Computed values

Compound, Space group, Functional, Result
Ag₂Zn₃F₈, C2/m, r²SCAN, root-mean-square displacement of Ag along one axis at 0 K 0.051 angstrom; root-mean-square displacement of Zn along one axis at 0 K 0.048 angstrom; root-mean-square displacement of F along one axis at 0 K 0.069 angstrom
Ba5OSe4, I4, r2SCAN+rVV10, root-mean-square displacement of Ba along one axis at 0 K 0.043 angstrom; root-mean-square displacement of O along one axis at 0 K 0.087 angstrom; root-mean-square displacement of Se along one axis at 0 K 0.046 angstrom
bixbyite In₂O₃, -, r²SCAN, root-mean-square displacement of In along one axis at 0 K 0.032 angstrom; root-mean-square displacement of O along one axis at 0 K 0.053 angstrom
MoRuP, Pnma, r²SCAN, root-mean-square displacement of Mo along one axis at 0 K 0.033 angstrom; root-mean-square displacement of Ru along one axis at 0 K 0.030 angstrom; root-mean-square displacement of P along one axis at 0 K 0.042 angstrom
BaAl(BO₃)F₂, P6̄2c, r²SCAN, root-mean-square displacement of Ba along one axis at 0 K 0.038 angstrom; root-mean-square displacement of Al along one axis at 0 K 0.045 angstrom; root-mean-square displacement of B along one axis at 0 K 0.053 angstrom; root-mean-square displacement of O along one axis at 0 K 0.057 angstrom; root-mean-square displacement of F along one axis at 0 K 0.065 angstrom
Ba₃CaIr₂O₉, P3̄m1, r²SCAN, root-mean-square displacement of Ba along one axis at 0 K 0.037 angstrom; root-mean-square displacement of Ca along one axis at 0 K 0.042 angstrom; root-mean-square displacement of Ir along one axis at 0 K 0.025 angstrom; root-mean-square displacement of O along one axis at 0 K 0.060 angstrom
Na₂Zn(SeO₄)₂·2H₂O, P1̄, r²SCAN, root-mean-square displacement of Na along one axis at 0 K 0.074 angstrom; root-mean-square displacement of Zn along one axis at 0 K 0.047 angstrom; root-mean-square displacement of H along one axis at 0 K 0.133 angstrom; root-mean-square displacement of Se along one axis at 0 K 0.038 angstrom; root-mean-square displacement of O along one axis at 0 K 0.065 angstrom
AgAuS2, C2/m, r2SCAN+rVV10, root-mean-square displacement of Ag along one axis at 0 K 0.053 angstrom; root-mean-square displacement of Au along one axis at 0 K 0.035 angstrom; root-mean-square displacement of S along one axis at 0 K 0.052 angstrom